{"compound": "CuPdSc2V2", "space_group": "P4/mmm", "method": "DFT (PBE)", "DOS within ~0.2 eV of EF [states/eV per atom]": 0.844}
{"compound": "Sr2TiNbO6", "space_group": "P4/mmm", "method": "LDA (VWN)", "DOS within ~0.2 eV of EF [states/eV per atom]": 0.199}
{"compound": "TiSnSSe3", "system": "sheet, +3% uniaxial strain along a shortest lattice vector, other dimensions held", "method": "DFT (PBEsol)", "DOS within ~0.2 eV of EF [states/eV per atom]": 0.241, "strain energy [meV/atom]": 5.964, "σ2D (uniaxial, tensile positive) [N/m]": 1.639}
{"compound": "AgTa2", "space_group": "P-3m1", "method": "rSCAN", "DOS within ~0.2 eV of EF [states/eV per atom]": 0.686, "average Fermi velocity [10⁵ m/s]": 5.352}
{"compound": "Cr4CN3", "space_group": "Cmmm", "method": "DFT (PBEsol)", "DOS within ~0.2 eV of EF [states/eV per atom]": 0.744, "spin polarisation near the Fermi level [%]": 36.05, "maximum local spin moment [μ_B]": 1.752}
{"compound": "AgCdMg2", "space_group": "Fm-3m", "method": "r2SCAN meta-GGA", "DOS within ~0.2 eV of EF [states/eV per atom]": 0.253, "average Fermi velocity [10⁵ m/s]": 13.53}
{"compound": "Ga2NP", "space_group": "P-6m2", "system": "with the lattice vectors of Al2NP", "method": "r2SCAN+rVV10", "remark": "doubtful", "DOS within ~0.2 eV of EF [states/eV per atom]": 0.030}
{"compound": "Pb2W", "space_group": "P6_222", "system": "+2% (0001) biaxial strain", "method": "DFT-LDA", "DOS within ~0.2 eV of EF [states/eV per atom]": 0.691}